{"compound": "monoclinic Fe2Se3", "space_group": "C2/m, no. 12", "method": "r²SCAN", "atomic volume [Å^3/atom]": 26.0}
{"compound": "YRhSi", "space_group": "P-62m", "method": "r²SCAN", "mass density [g/cc]": 6.82, "energy above the convex hull of competing phases [meV/atom]": 76, "cohesive energy per atom [eV/atom]": 5.78, "DOS at the Fermi level [per eV per atom]": 0.27}
{"compound": "monoclinic YPaBr8", "space_group": "P2/c, no. 13", "method": "r²SCAN+rVV10", "net magnetization [μB per atom]": 0.00}
{"compound": "monoclinic SrCaN2", "space_group": "C2/m, no. 12", "method": "r²SCAN", "atomic volume [Å^3/atom]": 19.9}
{"compound": "trigonal Na2BaPt2", "space_group": "P-3m1, no. 164", "method": "PBE", "heat of formation [eV/atom]": -0.27}
{"compound": "cubic Na3Al3Sb4", "space_group": "I-43d, no. 220", "system": "start: r²SCAN", "method": "G0W0 from r²SCAN", "minimum direct band gap E_g (G0W0 on r2SCAN) [eV]": 1.16, "ΔE_g (direct minus fundamental, G0W0 from r²SCAN) [eV]": 0.18}
{"compound": "orthorhombic BaCu5Al2Ge", "space_group": "Cmcm, no. 63", "method": "r²SCAN", "mass density [g/cc]": 6.20, "energy above the convex hull of competing phases [meV/atom]": 170, "cohesive energy per atom [eV/atom]": 3.78, "DOS at the Fermi level [per eV per atom]": 0.41}
{"compound": "Li3WO3F3", "space_group": "Cm", "method": "r²SCAN+rVV10", "shear modulus [GPa]": 43, "E-modulus [GPa]": 111}
{"compound": "rhombohedral Mg3Ni4O8", "space_group": "R-3m, no. 166", "method": "r²SCAN", "heat of formation [eV/atom]": -1.87}
{"compound": "GdCd4In", "space_group": "F-43m", "method": "r²SCAN", "heat of formation [eV/atom]": -0.11}
{"compound": "rhombohedral RbBe2(BO3)F2", "space_group": "R-3c, no. 167", "method": "r²SCAN", "high-frequency dielectric constant ε_∞ (r2SCAN)": 2.16}
{"compound": "triclinic Na2Fe3O6", "space_group": "P-1, no. 2", "method": "r²SCAN", "mass density [g/cc]": 4.11, "energy above the convex hull of competing phases [meV/atom]": 46, "cohesive energy per atom [eV/atom]": 4.68}
{"compound": "rhombohedral YbLu2ScO6", "space_group": "R3, no. 146", "method": "r²SCAN", "net magnetization [μB per atom]": 0.10}
{"compound": "Ca2LaVO6", "space_group": "Cmc21", "method": "r²SCAN", "heat of formation [eV/atom]": -3.28}
{"compound": "tetragonal LuOCl", "space_group": "P4/nmm, no. 129", "method": "G0W0 from r²SCAN (with r²SCAN's spin-orbit coupling added)", "calculated G0W0+SOC direct band gap [eV]": 7.28, "calculated energy difference between the lowest direct and fundamental quasiparticle gaps (G₀W₀ including spin–orbit coupling) [eV]": 0.16}
{"compound": "Y2MnPd3Si4", "space_group": "P-4m2", "method": "r²SCAN", "calculated VBM–CBM gap [eV]": 0.00}